Calculated properties

Task: estimate the r2SCAN+U result for MnSnVF6 (space group P-31c).
Answer: K0 69 GPa

Q: What does DFT (r2SCAN) give for LaScPd2Si2 (space group P-3m1, no. 164)?
A: The interband ε2 at 3 eV is 12 and the interband ε2 at 5 eV is 9.4.

Q: What does DFT (r2SCAN) give for Li3Y2NpS6 (space group C2/m, no. 12)?
A: The average electron effective mass is 0.50 mₑ.

Q: What does r2SCAN+U give for olivine LiMnPO4?
A: The per-atom electron population of the occupied Mn(3d) states is 5.2, the centre of gravity of the occupied Mn 3d states with respect to the top of the valence band is -2.06 eV, the per-atom electron population of the occupied P(3p) states is 1.1, the centre of gravity of the occupied P 3p states with respect to the top of the valence band is -6.33 eV, the per-atom electron population of the occupied O(2p) states is 5.1 and the centre of gravity of the occupied O 2p states with respect to the top of the valence band is -4.09 eV.